Within transition-state theory on ωB97M-V//r2SCAN+rVV10, the ligand transfer F* + SiCl4 → Cl* + SiFCl3, which hands Cl to a top Al atom (originally bonded to 2 O and 2 F; already with 1 Cl in place of as many F) on F-terminated α-Al2O3(0001) (10.2 F/nm²) (cell area 1.37 nm²) (remark: r2SCAN+rVV10 missed its lab check on barriers; a lower path may exist; the products lie above the transition state; the starting surface has a lower form) is found to have a log10 r (r in s⁻¹ per free site) from the gas phase at 1 Torr, 150 °C of -15.6, a log10 r (r in s⁻¹ per free site) from the gas phase at 1 Torr, 250 °C of -12.4, a log10 r (r in s⁻¹ per free site) from the gas phase at 1 Torr, 350 °C of -10.3, a log10 k_ads→TS (s⁻¹) at 150 °C, adsorbed state as reactant of -8.6, a log10 k_ads→TS (s⁻¹) at 250 °C, adsorbed state as reactant of -4.8 and a log10 k_ads→TS (s⁻¹) at 350 °C, adsorbed state as reactant of -2.2.
The etch step (*N)3SiF + HCl(g) → (*N)2SiClF + *NH (HCl breaking the Si-N back bond) on amorphous Si3N4 substrate covered with NH2 at 4.3 per nm² and NH at 4.3 per nm² (Si site with initial bond lengths Si-F 1.61 Å and Si-N 1.74, 1.74, 1.75 Å, breaking the 1.74 Å bond, 1.16 nm² cell) was studied in transition-state theory on HSE06-D3(BJ)//r2SCAN+rVV10 with a CCSD(T) cluster correction (remark: r2SCAN+rVV10 missed its lab check on barriers; a higher saddle may lie on the way; its edge-sharing tetrahedra may be unusually reactive; one patch of a glass that a learned potential made; one site of one small amorphous model; the saddle covers only a later part of the step; the surface is metastable, as it has a lower form), where its log₁₀ of the barrier-crossing rate (s⁻¹ per free site) from the gas phase at 250 °C and 1 Torr equals -13.0 and its log₁₀ of the barrier-crossing rate (s⁻¹ per free site) from the gas phase at 600 °C and 1 Torr equals -6.9.
Within transition-state theory on rev-vdW-DF2//r2SCAN+rVV10, the reaction O-GaEt(OH)* + H2O → O-Ga(OH)2* + C2H6 (co-reactant's ligand exchange; following O-H* + GaEt3 → O-GaEt2* + C2H6 and then O-GaEt2* + H2O → O-GaEt(OH)* + C2H6; the grafted Ga is bonded to one O and one OH of the surface) on α-cristobalite SiO2(101) surface with 4.9 single silanol groups/nm² (simulation cell of area 1.63 nm²) (remark: r2SCAN+rVV10 missed its lab check on barriers; a higher saddle may lie on the way) is found to have a log10 of the barrier-crossing rate in s⁻¹ per vacant site from the gas phase at 200 °C and 1 Torr of -6.8, a log10 of the barrier-crossing rate in s⁻¹ per vacant site from the gas phase at 300 °C and 1 Torr of -5.2, a log10 of the barrier-crossing rate in s⁻¹ per vacant site from the gas phase at 400 °C and 1 Torr of -4.0, a log10 surface reaction rate constant (s⁻¹, from the adsorbed state, 100 °C) of -9.2, a log10 surface reaction rate constant (s⁻¹, from the adsorbed state, 200 °C) of -4.4 and a log10 surface reaction rate constant (s⁻¹, from the adsorbed state, 300 °C) of -1.2.
The etch step (*Si)(*SiH)2Si(CH3) + HCl(g) → (*Si)(*SiH)SiCl(CH3) + *SiH2 (HCl breaking the Si-Si chain bond) on hydrogen-terminated silicon (110) with one Si-H bond per top-layer atom (in-plane cell area of 1.25 nm²) was studied in transition-state theory on HSE06-D3(BJ)//r2SCAN+rVV10 (remark: r2SCAN+rVV10 missed its lab check on barriers), where its log₁₀ of the barrier-crossing rate (s⁻¹ per free site) from the gas phase at 25 °C and 1 Torr equals -27.1, its log₁₀ of the barrier-crossing rate (s⁻¹ per free site) from the gas phase at 250 °C and 1 Torr equals -14.3, its log₁₀ of the barrier-crossing rate (s⁻¹ per free site) from the gas phase at 600 °C and 1 Torr equals -7.4, its log10 of the elementary-step rate constant in s⁻¹ from the adsorbed state at T = 25 °C equals -21.2 and its log10 of the elementary-step rate constant in s⁻¹ from the adsorbed state at T = 250 °C equals -7.3.
Within transition-state theory on rev-vdW-DF2//r2SCAN+rVV10, the etch step CF3I(g) → CF3 (on 1 Ge) + I (on 1 Ge) (CF3I breaking its C-I bond) on bare Ge(111), with adatoms and rest atoms (2×2) (in-plane cell area of 1.66 nm²) (remark: not checked against measurements) is found to have a log₁₀ of the barrier-crossing rate (s⁻¹ per free site) from the gas phase at 25 °C and 1 Torr of -0.4, a log₁₀ of the barrier-crossing rate (s⁻¹ per free site) from the gas phase at 250 °C and 1 Torr of 0.4, a log₁₀ of the barrier-crossing rate (s⁻¹ per free site) from the gas phase at 600 °C and 1 Torr of 1.0, a log10 of the elementary-step rate constant in s⁻¹ from the adsorbed state at T = 25 °C of 4.2, a log10 of the elementary-step rate constant in s⁻¹ from the adsorbed state at T = 250 °C of 7.7 and a log10 of the elementary-step rate constant in s⁻¹ from the adsorbed state at T = 600 °C of 9.7.